Compound	Space group	System	Method	Remark	Result
In2Te2Se	Cc	interstitial Li	r2SCAN+rVV10	may include the filling of a band	binding energy of one added Li atom 1.01 eV; voltage for one added Li atom 1.01 V
erlichmanite (osmium disulfide)	-	-	DFT (r2SCAN)	-	net moment 0.00 μB/atom
Li9Ba2Cu19	P-3m1	-	r2SCAN+rVV10	the magnetic order is undecided	largest atomic moment 0.15 μB; magnetisation 0.01 T; size of the spin polarisation at Fermi level 0.00 %
Na2Mo3Se4	P-1	(010) surface	DFT (r2SCAN)	-	surface energy 0.43 J/m2
Ca₂₃PtSb₈B₈O₂₄(112̄2)	P6̄m2, hexagonal	-	DFT (r2SCAN)	-	work function 2.69 eV
Be₄BPS₄	Pmn2₁, orthorhombic	-	hybrid DFT (HSE06)	-	calculated least direct gap 2.97 eV
Hf₃Si₂As₄(001)	Pmmn, orthorhombic	-	DFT (r2SCAN)	-	work function 5.26 eV
Ta₄Zn₂LaBa₅O₁₈	P3, trigonal	-	DFT (r2SCAN)	the magnetic order is undecided	largest atomic moment 0.14 μB; magnetisation 0.02 T; size of the spin polarisation at Fermi level 43 %
RhZrGe(100)	Pnma, orthorhombic	-	DFT (r2SCAN)	-	work function 2.79 eV
Ag6AuSc5(SeO4)12	C2/m	-	hybrid DFT (HSE06)	-	calculated band gap 1.61 eV
PtLaO	Cmcm, orthorhombic	-	DFT (r2SCAN)	-	net moment 0.00 μB/atom
NaCr2O4	Fd-3m	-	DFT (r2SCAN)	-	volume 10.9 Å³/atom